Simulation summary

At the r2SCAN-D4/SMD//B3LYP-D4 level, the attack of HF(aq) that breaks the Si–N bond of Si(NH₂)₃-NH₂ (a cluster representing silicon nitride) (plus 2 explicit H2O, etchant conc. 1 M, proceeding associatively) (remark: this method missed its lab check; the change with temperature is unreliable; ωB97M-V's Si-N barriers are far below those from measured etch rates) shows a log10 k (Eyring, per bond, k in s⁻¹, 80 °C, 1 M etchant) of 10.4. According to PBE0-D3(BJ)/SMD//B3LYP-D4, the hydrolytic cleavage of the Si–O bond in aqueous Si(OH)₃-OH (no extra explicit H2O, [etchant] = 1 M, associative mechanism) (remark: this method missed its lab check; the change with temperature is unreliable) has a decadic logarithm of the Eyring–Polanyi rate per bond in s⁻¹ at 80 °C in neat water of -8.1 and a decadic logarithm of the Eyring–Polanyi rate per bond in s⁻¹ at 160 °C in neat water of -5.2. According to PBE0-D3(BJ)/SMD//B3LYP-D4, the attack of H₃PO₄(aq) that breaks the Si–N bond of SiF₃-N(SiH₃)₂ (a cluster representing silicon nitride) (plus 6 explicit H2O, etchant conc. 1 M, proceeding associatively) (remark: this method missed its lab check; the change with temperature is unreliable; ωB97M-V's Si-N barriers are far below those from measured etch rates) has a log10 k (Eyring, per bond, k in s⁻¹, 80 °C, 1 M etchant) of 5.6 and a log10 k (Eyring, per bond, k in s⁻¹, 160 °C, 1 M etchant) of 5.1. According to PBE0-D3(BJ)/SMD//B3LYP-D4, the wet chemical oxidation of the In-As bond in InAs (cluster model In(OH)₂(H₂O)-AsH₂) by aqueous H₂O₂ (3 additional explicit water molecules, 1 M etchant, stepwise oxidation) (remark: this method missed its lab check; the change with temperature is unreliable; the metal has fewer neighbors than in many solids, so may react far more easily than its film; the metal may hold too few waters; ωB97M-V's barriers on metals are below measured ones) has a log10 k (Eyring, per bond, k in s⁻¹, 80 °C, 1 M etchant) of -2.4. According to PBE0-D3(BJ)/SMD//B3LYP-D4, the aqueous oxidation of the Si-Ge bond of SiH(GeH3)(OH)-GeH3 (a cluster model of SiGe) by ClO⁻ (3 further explicit waters, etchant at 1 mol/L, one-step oxidation) (remark: this method missed its lab check; the change with temperature is unreliable; only the oxidant's O transfer was searched, and its Cl transfer may be much faster; ωB97M-V's barriers for Ge and SiGe are far above those from measured etch rates) has a log10 k (Eyring, per bond, k in s⁻¹, 80 °C, 1 M etchant) of 4.5. According to LC-ωPBE-D3(BJ)/SMD//B3LYP-D4, Ta–O bond cleavage in TaO(OH)₂-OTaO(OH)₂ (a cluster model of Ta₂O₅) by F⁻ in aqueous solution (6 additional explicit H₂O, etchant at 1 mol L⁻¹, path starting with binding of the new group at the metal center) (remark: this method missed its lab check; the change with temperature is unreliable; the metal has fewer neighbors than in many solids, so may react far more easily than its film; the metal may hold too few waters; ωB97M-V's barriers on metals are below measured ones; forms with a further bridge, which can be much lower, were left out) has a log10 k (Eyring, per bond, k in s⁻¹, 80 °C, 1 M etchant) of 4.6. According to DLPNO-CCSD(T)/CBS//B3LYP-D4 plus ωB97M-V/SMD solvation, the aqueous cleavage of the Ga-N bond of [Ga(OH)3-NH2]⁻ (a cluster model of GaN in an alkali) by F⁻ (3 further explicit waters, etchant at 1 mol/L, a path on which the metal first binds the new group) (remark: this method missed its lab check; the change with temperature is unreliable; continuum solvation is poor at so high a charge; the metal has fewer neighbors than in many solids, so may react far more easily than its film; the metal may hold too few waters; ωB97M-V's barriers on metals are below measured ones) has a log10 k (Eyring, per bond, k in s⁻¹, 80 °C, 1 M etchant) of 1.3. At the PBE0-D3(BJ)/SMD//B3LYP-D4 level, the attack of H₃PO₄(aq) that breaks the Si–N bond of Si(NH₂)₂(OH)-NHSiH₃ (a cluster representing silicon nitride) (+1 explicit H2O, [etchant] = 1 M, associative route) (remark: this method missed its lab check; the change with temperature is unreliable; probably overstates the barrier, as another protonated group would leave first; ωB97M-V's Si-N barriers are far below those from measured etch rates) shows a log10 k (Eyring, per bond, k in s⁻¹, 80 °C, 1 M etchant) of 7.9 and a log10 k (Eyring, per bond, k in s⁻¹, 160 °C, 1 M etchant) of 8.7. At the DLPNO-CCSD(T)/CBS//B3LYP-D4 plus ωB97M-V/SMD solvation level, the Si–N bond-breaking reaction between OH⁻ and a cluster mimicking silicon nitride (Si(OH)₃-NHSiH₃) under aqueous conditions (plus 2 explicit H2O, etchant conc. 1 M, proceeding associatively) (remark: this method missed its lab check; the change with temperature is unreliable; ωB97M-V's Si-N barriers are far below those from measured etch rates) shows a log10 k (Eyring, per bond, k in s⁻¹, 80 °C, 1 M etchant) of 4.2. According to ωB97M-V/C-PCM//B3LYP-D4, the aqueous SiH₂(OH)-SiH₃ + H2O reaction assisted by NH₃ (Si–Si cleavage in a cluster model of silicon) (plus 3 explicit H2O, etchant conc. 1 M, proceeding associatively) (remark: this method missed its lab check; the change with temperature is unreliable) has a log10 k (Eyring, per bond, k in s⁻¹, 80 °C, 1 M etchant) of 3.6. At the LC-ωPBE-D3(BJ)/SMD//B3LYP-D4 level, the Si–N bond-breaking reaction between OH⁻ and a cluster mimicking silicon nitride (Si(OH)₃-NHSi(NH₂)₃) under aqueous conditions (plus 3 explicit H2O, etchant conc. 1 M, proceeding associatively) (remark: this method missed its lab check; the change with temperature is unreliable; ωB97M-V's Si-N barriers are far below those from measured etch rates) shows a log10 k (Eyring, per bond, k in s⁻¹, 80 °C, 1 M etchant) of 2.6. At the r2SCAN-D4/SMD//B3LYP-D4 level, the aqueous cleavage of the Al-N bond of Al(OH)2(H2O)-NHAl(OH)2(H2O) (a cluster model of AlN) by NH2OH (by its O) (3 additional explicit H₂O, etchant at 1 mol L⁻¹, path starting with binding of the new group at the metal center) (remark: this method missed its lab check; the change with temperature is unreliable; the metal has fewer neighbors than in many solids, so may react far more easily than its film; the metal may hold too few waters; ωB97M-V's barriers on metals are below measured ones; forms with a further bridge, which can be much lower, were left out) shows a log10 k (Eyring, per bond, k in s⁻¹, 80 °C, 1 M etchant) of 3.7.